Computed values

We ran LAK on r2SCAN geometries on a Ga atom (bonded to 5 O; 3.82 Å from the defect) at an O vacancy holding one H (charge -1; as H on metal; the missing O was bonded to 1 In and 2 Ga; nearest metals Ga at 1.8 Å, In at 2.1 Å, Ga at 2.1 Å, Ga at 3.4 Å and Ga at 3.6 Å) in amorphous indium-gallium oxide (1:5 In:Ga) (remark: such values missed their lab check; a learned potential made the glass; metals trap two of the electrons, and in HSE06 such forms are almost never as stable as charge +1) and found that its C_Q(⁷¹Ga) is -12.3 MHz. When a Ga atom (bonded to 4 O; 3.82 Å from the defect) at an O vacancy holding one H (charge -1; as H on metal; the missing O was bonded to 1 In and 2 Ga; nearest metals Ga at 1.6 Å, In at 1.7 Å, Ga at 2.1 Å, Ga at 3.2 Å and Ga at 3.8 Å) in amorphous indium-gallium oxide (1:2 In:Ga) is calculated with HSE06 on r2SCAN geometries (remark: such values missed their lab check; a learned potential made the glass; metals trap two of the electrons, and in HSE06 such forms are almost never as stable as charge +1), the C_Q(⁷¹Ga) is -10.2 MHz. When a Ga atom (bonded to 4 O; 3.25 Å from the defect) (the lower in coupling of 2 such) at an O vacancy holding two H (charge 0; as two H on metals; the missing O was bonded to 2 Ga and 1 Zn; nearest metals Ga at 2.0 Å, Zn at 2.0 Å, Ga at 2.3 Å, Ga at 3.2 Å and Ga at 3.2 Å) in amorphous gallium-zinc oxide (2:1 Ga:Zn) is calculated with HSE06 on r2SCAN geometries (remark: such values missed their lab check; a learned potential made the glass), the C_Q(⁷¹Ga) is 7.3 MHz. When a Ga atom (bonded to 5 O at 1.88 to 2.03 Å) in amorphous oxide with a metal composition of In:Ga:Zn = 1:4:1 (sample 8, generated by quenching, no defect introduced) is calculated with LAK on r2SCAN geometries (remark: such values missed their lab check; a learned potential made the glass; the sign means little, as η is near 1), the C_Q(⁷¹Ga) is -19.8 MHz. We ran r2SCAN with semicore states on a Ga atom (bonded to 4 O at 1.81 to 1.87 Å) in amorphous gallium-zinc oxide (5:1 Ga:Zn) (sample 8, generated by quenching, no defect introduced) (remark: such values missed their lab check; a learned potential made the glass) and found that its C_Q(⁷¹Ga) is 13.0 MHz.